Computed values

| Formula | Space group | Case | Functional | Theoretical energy band gap [eV] | expt. |
|---|---|---|---|---|---|
| PdPtSe2 | Pmmm | - | LAK | 0.0 | - |
| In2N | R-3m | - | rVV10 | 0.0 | - |
| hexagonal In₂TaAlB₈ | P6/mmm, hexagonal | - | DFT-HSE06 | 0.0 | - |
| Mo4Al3Pt | Fmm2 | - | PBEsol+DMFT | 0.0 | - |
| MnO | Cmc21 | - | r2SCAN0 | 3.1 | MnO (Fm-3m): band gap = 3.6 eV (298 K) |
| trigonal NiCuSb₂ | P-3m1, trigonal | - | TPSS | 0.0 | - |
| orthorhombic SrAl₂Te₂Se₂ | Pnc2, orthorhombic | - | DFT-HSE06 | 2.8 | - |
| monoclinic Si₂Ge₃C | Cm, monoclinic | - | DFT-HSE06 | 0.0 | - |
| trigonal Y₂Pt₃AuAl₂ | P3m1, trigonal | - | DFT (LDA) | 0.0 | - |
| IrGe2 | Pnnm | - | HSE12s | 0.0 | - |
| rhombohedral ScGa₂Al₂N₅ | R3m, rhombohedral | +1% (0001) biaxial strain | SCAN | 2.9 | - |
| trigonal B₃AlP₂Sb₂ | P3m1, trigonal | - | DFT-HSE06 | 0.0 | - |
| orthorhombic AgSn | Pmma, orthorhombic | - | HSEsol+SOC | 0.0 | - |
| rhombohedral Mg₂CoZn₃ | R-3m, rhombohedral | - | optB86b-vdW | 0.0 | - |
| trigonal In₃AlAs₄ | P3m1, trigonal | - | DFT-HSE06 | 0.8 | - |
| rhombohedral Ga₈PAs₆Sb | R3m, rhombohedral | in the Al₈PAs₆Sb lattice | DFT-PBEsol | 0.0 | - |